Simulation summary

1. aqueous oxidation of the Si-Si bond of SiH(NH2)2-SiH3 (a cluster model of silicon-rich nitride) by HO2⁻, +3 explicit H₂O, c(etchant) = 1 mol/L, stepwise oxidation, alternative to the most favorable path found: ωB97M-V/SMD//B3LYP-D4 (remark: this method missed its lab check) Gibbs energy barrier at 25 °C (largest rise from the reactants or any minimum reached first) 59.9 kJ/mol
2. the aqueous oxidation of the Si-Ge bond of SiH2(GeH3)-GeH3 (a cluster model of SiGe) by HO2⁻, 1 further explicit water, etchant at 1 mol/L, multistep oxidation: r2SCAN-D4/SMD//B3LYP-D4 (remark: this method missed its lab check; with so few waters the barrier may be far off; ωB97M-V's barriers for Ge and SiGe are far above those from measured etch rates) Gibbs energy barrier at 25 °C (largest rise from the reactants or any minimum reached first) 30.4 kJ/mol, log10 of the Eyring rate per bond in s⁻¹ (25 °C, 1 mol/L of etchant) 7.5
3. Si–O bond cleavage in Si(OSiH₃)F₂-OSiH₃ (a cluster model of SiO₂) by aqueous NH₂OH attacking through its O atom, 3 additional explicit H₂O, etchant at 1 mol L⁻¹, associative reaction path: ωB97M-V/C-PCM//B3LYP-D4 (remark: this method missed its lab check) Gibbs energy barrier at 25 °C (largest rise from the reactants or any minimum reached first) 63.0 kJ/mol
4. aqueous cleavage of the Ge-Ge bond of GeH2-Ge on an edge of a ten-atom cage cut from germanium and capped with H, as on a (100) face (a cluster model of germanium) by HF, microsolvated by 3 extra waters, 1 mol/L etchant, direct reaction without forming an adduct, not the most favorable path found: ωB97M-V/C-PCM//B3LYP-D4 (remark: this method missed its lab check; ωB97M-V's barriers for Ge and SiGe are far above those from measured etch rates) Gibbs energy barrier at 25 °C (largest rise from the reactants or any minimum reached first) 190.1 kJ/mol